formula, space group, theory, calculated dE_g^dir/d ln V [eV]
ordered Hg0.5Cd0.5O, "C2/m, no. 12", DFT (r2SCAN), -2.18